tetragonal Ag3 Ga1 Ge4 Sr2 (P-4m2) | r²SCAN | ε2 at 3 eV excluding the intraband (Drude) term 13 | ε2 at 5 eV excluding the intraband (Drude) term 6.1
tetragonal Rh8 Sn1 (I4/mmm) | r²SCAN | ε2 at 3 eV excluding the intraband (Drude) term 15 | ε2 at 5 eV excluding the intraband (Drude) term 5.4
hexagonal Ge2 In3 Pd1 Y3 (P-62m) | r²SCAN | ε2 at 0.5 eV excluding the intraband (Drude) term 30 | ε2 at 0.75 eV excluding the intraband (Drude) term 16 | ε2 at 1 eV excluding the intraband (Drude) term 21 | ε2 at 1.25 eV excluding the intraband (Drude) term 26 | ε2 at 1.5 eV excluding the intraband (Drude) term 27 | ε2 at 2 eV excluding the intraband (Drude) term 21
tetragonal Ni5 P1 Ti1 (P4/mmm) | r²SCAN | ε2 at 0.5 eV excluding the intraband (Drude) term 26 | ε2 at 0.75 eV excluding the intraband (Drude) term 38 | ε2 at 1 eV excluding the intraband (Drude) term 38 | ε2 at 1.25 eV excluding the intraband (Drude) term 42 | ε2 at 1.5 eV excluding the intraband (Drude) term 34 | ε2 at 2 eV excluding the intraband (Drude) term 32